HSE06 hybrid DFT gives Sn on Si's site near the interface of SiO2 on the polar faces of 4H-SiC (1.2 Å into the amorphous SiO2 from interface 2, the C face, (000-1), of 4H-SiC against SiO2, at a site bonded to 1 C + 3 O) (remark: one site in one model; includes a wider rearrangement of the stack; its depth differs with its charge; this method missed its lab check) a thermodynamic transition level ε(0/-1) relative to the 4H-SiC valence band maximum of 2.50 eV, a 0/-1 transition level below the CBM of 4H-SiC of 0.64 eV, a 0/-1 trap level above the valence band edge of amorphous SiO2 of 4.80 eV, a (0/-1) charge transition level below the CBM of amorphous SiO2 of 2.68 eV, a thermodynamic transition level ε(-1/-2) relative to the 4H-SiC valence band maximum of 2.83 eV and a -1/-2 transition level below the CBM of 4H-SiC of 0.31 eV.